Calculated properties

- O-precovered Ru(0001) (θ = 0.25 ML, hcp hollows, 2×2 structure), reaction Ru(tmm)(CO)3 → Ru(tmm)(CO)2* + CO* (Ru(tmm)(CO)3 = tricarbonyl(trimethylenemethane)ruthenium) at a full inhibitor layer of aniline (bound by aniline → C6H6N* + ½ H2; 4.0 per nm²), less one molecule per cell,, 1.76 nm² cell, gas at 10 Pa: transition-state theory on r2SCAN+rVV10 (remark: not checked against measurements; a higher saddle may lie on the way; from a constrained structure, not a true saddle; the product can fall back, so it assumes a further step that takes 1 s; the top may be a constrained point on the way into the layer; with estimated vibrations) log₁₀ of the net reaction rate per surface site (s⁻¹) at 150 °C, side reactions ignored -1.9, log₁₀ of the net reaction rate per surface site (s⁻¹) at 250 °C, side reactions ignored -4.6, log₁₀ of the net reaction rate per surface site (s⁻¹) at 350 °C, side reactions ignored -6.4
- adsorbate-free amorphous HfO₂, reaction Mo(PhEt)2 → Mo(PhEt)* + PhEt (Mo(PhEt)2 = bis(ethylbenzene)molybdenum), 1.19 nm² cell: rev-vdW-DF2//r2SCAN+rVV10 (remark: r2SCAN+rVV10 missed its lab check on barriers; a higher saddle may lie on the way; a lower path may exist; an unconfirmed saddle; one patch of a glass that a learned potential made) TS energy relative to separated reactants 0.37 eV
- clean (110) facet of W, HfCl4 adsorbed on a full inhibitor layer of benzoic acid (bound by PhCOOH → C7H5O2* + ½ H2; 2.0 per nm²), 1.48 nm² cell: transition-state theory on r2SCAN+rVV10 (remark: not checked against measurements; the inhibitors move aside, over an unknown barrier; with estimated vibrations) Arrhenius desorption activation energy of the intact molecule at 250 °C 0.77 eV, log10 of the pre-exponential factor for molecular desorption in s⁻¹ at 250 °C 18.3, log10(k_des/s⁻¹) for molecular desorption at 150 °C 9.1, log10(k_des/s⁻¹) for molecular desorption at 250 °C 10.9, log10(k_des/s⁻¹) for molecular desorption at 350 °C 12.1
- non-crystalline SiO₂ with 4.1 surface OH groups per square nanometer, reaction Co(CO)3(NO) → Co(CO)2(NO)* + CO at a full inhibitor layer of (dimethylamino)trimethylsilane (bound by SiMe3(NMe2) + H* → SiC3H9* + C2H7N; 2.8 per nm²), 1.45 nm² cell, gas at 10 Pa: transition-state theory on optB88-vdW//r2SCAN+rVV10 (remark: not checked against measurements; one patch of a glass that a learned potential made; the slab has a lower form; with estimated vibrations) k_B T² d ln k/dT for the reaction from the adsorbed state at 250 °C 1.51 eV, log10[k(250 °C)/s⁻¹] for the adsorbed precursor state reacting -1.0, decadic logarithm of the reverse reaction rate constant, k in s⁻¹, at 250 °C 11.5, log10 of the reactive sticking coefficient at 250 °C -12.7
- clean (111) facet of Cu, reaction Ru(EtCp)2 → Ru(EtCp)* + EtCp* (Ru(EtCp)2 = bis(ethylcyclopentadienyl)ruthenium) at a full inhibitor layer of 1,3-diisopropylimidazol-2-ylidene (bound by IiPr → IiPr*; 1.3 per nm²), 1.48 nm² cell, gas at 10 Pa: transition-state theory on optB88-vdW//r2SCAN+rVV10 (remark: not checked against measurements; with estimated vibrations) log10[k(250 °C)/s⁻¹] for the adsorbed precursor state reacting -14.2
- bare TiN(100), reaction [C5H9O2]* + Mo(CO)6 → [C5H9O2]Mo(CO)5* + CO at a full inhibitor layer of pivalic acid (bound by tBuCOOH → C5H9O2* + ½ H2; 3.9 per nm²), 1.78 nm² cell, gas at 10 Pa: transition-state theory on rev-vdW-DF2//r2SCAN+rVV10 (remark: not checked against measurements; from a constrained structure, not a true saddle; the reference layer relaxed to a lower form; with estimated vibrations) log10 of the reactive sticking coefficient at 250 °C -58.9